MoAsBr, Se substitutional on Br (Se_Br) in a sheet, sublattice concentration 1/12
functional: DFT (LDA)
remark: doubtful
work function: 5.86 eV

InSc₂Y₂N₅ (space group C2/m), (100) surface plane, 4.7-Å-thick slab
functional: DFT-PBE
work function: 3.21 eV

beta-WP₂, (010) surface plane, 5.6-Å-thick slab
functional: DFT (LDA)
work function: 5.23 eV

NiFeB (space group Ima2), (010) surface plane, 7.5-Å-thick slab
functional: DFT-PBEsol
work function: 4.04 eV

PtZrS₂Se₂, I substitutional on S (I_S) (next to 1 Pt and 2 Zr) in a sheet, doped with 12.5% iodine
functional: DFT-PBE
remark: doubtful
work function: 5.34 eV

Ni₂Pd (space group Immm), (100) surface plane, 4.0-Å-thick slab
functional: DFT-PBE
work function: 4.56 eV

Cu₄Ag₃Pt (space group R3m), (11-20) surface plane, 6.8-Å-thick slab
functional: DFT (LDA)
work function: 4.63 eV

Bi₂In₂Ni₃ (space group C2/m), (110) surface plane, 7.9-Å-thick slab
functional: DFT-PBEsol
work function: 4.03 eV

IrNiGe (space group P4/nmm), (001) surface plane, 6.1-Å-thick slab
functional: DFT-PBE
work function: 4.83 eV

WC-type ZrS (space group P-6m2), (11-20) surface, 6.9 Å film
functional: DFT-PBE
work function: 3.40 eV

Cr₃B₄ (space group Immm), (100) surface plane, 4.4-Å-thick slab
functional: r2SCAN+rVV10
remark: doubtful
work function: 4.90 eV
lab value: Cr3B4 (Immm): work function = 3.14 eV (298 K)

Ta, (111) film, about 10 Å thick, with Ti for the outermost Ta
functional: DFT (LDA)
work function: 2.99 eV